Calculations on oxygen vacancy (V_O) in amorphous indium gallium zinc oxide with In:Ga:Zn = 10:1:1 (structure 5, 177 atoms per cell) with HSE06 (relaxed in HSE06) (remark: a learned potential made the glass; not checked against measurements) yield a percolation threshold energy for long-range hopping above the most stable site, charge state +2 of 1.28 eV. With r2SCAN+rVV10//rev-vdW-DF2, we obtain for adsorbed Cl atoms on the Si-terminated PtSi(011) facet (b < a < c setting) (slab cell with a surface area of 1.58 nm²) (remark: not checked against measurements) a ΔEf per adsorbate at 0.6 nm^-2 vs. Cl2(g), mean of -2.70 eV, a ΔEf per adsorbate at 2.5 nm^-2 vs. Cl2(g), mean of -2.73 eV, a ΔEf per adsorbate at 3.8 nm^-2 vs. Cl2(g), mean of -2.72 eV, a ΔEf per adsorbate at 5.1 nm^-2 vs. Cl2(g), mean of -2.73 eV, a ΔEf per adsorbate at 5.7 nm^-2 vs. Cl2(g), mean of -2.55 eV and a ΔEf per adsorbate at 6.3 nm^-2 vs. Cl2(g), mean of -2.41 eV. Calculations on the reaction N-H* + Hf(NMe2)4 → N-Hf(NMe2)3* + HNMe2 (Hf(NMe2)4 = tetrakis(dimethylamido)hafnium) at a full inhibitor layer of HCOOH (bound by HCOOH + NH2* → CHO2* + NH3; 4.3 per nm²), less one molecule per cell, on amorphous Si3N4, surface groups: 4.3 NH2/nm² + 4.3 NH/nm² (at a gas pressure of 10 Pa, in a 1.16 nm² simulation cell) with transition-state theory on rev-vdW-DF2//r2SCAN+rVV10 (remark: not checked against measurements; an unconfirmed saddle; its edge-sharing tetrahedra may be unusually reactive; one patch of a glass that a learned potential made; other bonds change too; the separated products may be too high; the slab has a lower form; with estimated vibrations) yield a log10 of the site-normalized net reaction rate in s⁻¹ at 150 °C, with competing channels neglected of -4.2, a log10 of the site-normalized net reaction rate in s⁻¹ at 250 °C, with competing channels neglected of -4.5 and a log10 of the site-normalized net reaction rate in s⁻¹ at 350 °C, with competing channels neglected of -4.7. With B2GP-PLYP-D3(BJ)//ωB97X-D3(BJ), we obtain for the gas-phase dissociative ionization e⁻ + GaCl2(OMe) → GaCl2⁺ + OCH3 + 2 e⁻ (remark: not checked against measurements) a minimum energy thermochemically required for the reaction at 0 K of 11.81 eV.